| crystal | space group | case | method | remark | result | lab value |
|---|---|---|---|---|---|---|
| ilmenite-type zinc tin trioxide | R-3 | -3% [0001] uniaxial strain | PBEsol+D3 | - | m_e* 0.18 m0 | - |
| trigonal O8 Sr1 Zn7 | P3m1 | cell parameters taken from CaZn7O8 | GGA-PBEsol | - | computed E_g^dir 0.950 eV | - |
| cubic tricopper phosphide | Pm-3m | - | r²SCAN | - | ΔH_f 0.26 eV/atom | Cu3P (P63cm): formation enthalpy -152.3 kJ/mol (298 K) |
| tetragonal Fe1 Rh5 | P4/mmm | - | AM05 | doubtful: it includes the strain energy of another functional's geometry | ΔH_f 0.01 eV/atom | - |